Simulation summary

When Nb2S3Se [P3m1] is calculated with GFN1-xTB (tight binding), the lowest Γ-point phonon frequency excluding acoustic modes (imaginary reported as negative) is -46.52 cm^-1. When tausonite (strontium titanate) is calculated with DFT-PBEsol, the lowest Γ-point phonon frequency excluding acoustic modes (imaginary reported as negative) is -79.48 cm^-1, the ⟨ε∞⟩ is 6.322, the long-wavelength index of refraction (isotropic average) is 2.514 and the ne − no is 0.000. When SrTiO3 (Pm-3m) is measured, the electronic permittivity is 6.1 (from refractive index squared) and the refractive index is 2.3853 (at 640 nm). When SrTiO3 (phase not stated) is measured, the size of the birefringence is 0.0024 (single crystal, fully 18O-substituted, approximate low-temperature maximum, under 1.40 kV/cm along [110], rotating analyzer). We ran MACE-MPA-0 (machine-learned potential) on Au4 Pb1 Sb4 Si1 [Amm2] and found that its lowest Γ-point phonon frequency excluding acoustic modes (imaginary reported as negative) is 11.85 cm^-1. When a 2D slab of BSb (boron antimonide) (-1% equibiaxial in-plane strain) is calculated with DFT (LDA), the lowest Γ-point phonon frequency excluding acoustic modes (imaginary reported as negative) is 114.2 cm^-1.